Computed values

RPBE on r2SCAN geometries gives the recoil ejection of SiF from the surface of F-terminated Si(100)-(2×1) (one F per dimer atom) (1.18 nm² cell, 0 K, initial velocity along the outward normal given to the whole SiF unit, which is anchored by 3 Si-Si bonds and whose Si sits 1.51 Å below the top atom) (remark: the same calculation in r2SCAN missed its lab check on differences between elements' cohesive energies) an E$_{removal}$ (neutral SiF to infinite separation, unrelaxed) of 5.46 eV.
RPBE on r2SCAN geometries gives the recoil ejection of Cl from the surface of Si0.5Ge0.5(100)-(2×1), with one H on each dimer atom, then modified (added HCl: 1.6 per nm²) (kick along the outward normal to the Cl atom, which has 1 Cl-Si bond to the surface and is outermost, 1.22 nm² cell at 0 K) (remark: not checked against measurements) an energy required to fully detach neutral Cl without re-optimisation of any atomic positions of 3.87 eV.
RPBE on r2SCAN geometries gives the recoil ejection of O from the surface of SiO$_{2}$(101) (α-cristobalite) with a surface Cl density of 4.9 nm⁻² (O knocked outward at 0° to the surface normal, starting 1.87 Å below the highest atom, 2 O-Si bonds to the substrate, 1.63 nm² supercell at 0 K) (remark: not checked against measurements) an energy required to fully detach neutral O without re-optimisation of any atomic positions of 8.63 eV.
HSE06 on r2SCAN geometries predicts that the recoil ejection of Si(NH2) from the surface of β-Si$_{3}$N$_{4}$(0001) with NH$_{2}$ and NH coverages of 6.0 and 6.0 nm⁻² (T = 0 K, supercell area 1.50 nm², outward normal recoil of the whole Si(NH$_{2}$) species, with its Si atom 2.27 Å deeper than the topmost atom and 3 Si–N bonds to the surface) (remark: not checked against measurements) has an E$_{removal}$ (neutral Si(NH$_{2}$) to infinite separation, unrelaxed) of 12.89 eV.
RPBE on r2SCAN geometries gives the recoil ejection of AlF from the surface of fluorinated α-Al2O3(1-102), with 8.2 terminal F and 8.2 bridging F per nm² (kick along the outward normal to the group AlF as a whole with ligands that it shared with its neighbours, which has 5 Al-O and 2 F-Al bonds to the surface and whose Al lies 3.19 Å below the highest atom, 1.22 nm² cell at 0 K) (remark: not checked against measurements) an E$_{removal}$ (neutral AlF to infinite separation, unrelaxed) of 12.11 eV.
PBEsol on r2SCAN geometries predicts that the recoil ejection of O from the surface of W(110), with half a layer of O in threefold hollows (2×1) (kick along the outward normal to the O atom, which has 3 O-W bonds to the surface and is outermost, 1.13 nm² cell at 0 K) (remark: the same calculation in r2SCAN missed its lab check on differences between elements' cohesive energies) has an energy required to fully detach neutral O without re-optimisation of any atomic positions of 7.95 eV.
r2SCAN+rVV10 on r2SCAN geometries gives the recoil ejection of Hf from the surface of pristine monoclinic HfO$_{2}$($\bar{1}$11) (Hf knocked outward at 0° to the surface normal, starting 0.91 Å below the highest atom, 6 Hf-O bonds to the substrate, 1.31 nm² supercell at 0 K) (remark: not checked against measurements) an energy required to fully detach neutral Hf without re-optimisation of any atomic positions of 24.94 eV.
RPBE on r2SCAN geometries predicts that the recoil ejection of CuCl from the surface of initially clean Cu(111) with 1.5 Cl atoms added per nm² (kick along the outward normal to the group CuCl as a whole with ligands that it shared with its neighbours, which has 9 Cu-Cu and 2 Cl-Cu bonds to the surface and whose Cu lies 1.84 Å below the highest atom, 0.66 nm² cell at 0 K) (remark: the same calculation in r2SCAN missed its lab check on differences between elements' cohesive energies) has an E$_{removal}$ (neutral CuCl to infinite separation, unrelaxed) of 3.30 eV.